formula; symmetry; system; theory; O–W bond length at the defect [Å]
2H-MoS2; P63/mmc; O on S's site next to W on Mo's site, 2H polytype, at the measured lattice, charge 0, Cs symmetry; DFT-HSE06; 2.030